Calculations on palladium (100) coated with MgO, then NiO, then MgO at a strain of +2% with VASP (PBE+U) yield a work function Φ of 3.30 eV, an energy of ordering of 69.0 meV and a work of separation per unit area of 0.726 J/m2.

With VASP (PBE+U), we obtain for Ag(100)|MgO|NiO|NiO at +1.3% strain a work function Φ of 3.67 eV, an energy of ordering of 46.4 meV and a work of separation per unit area of 0.384 J/m2.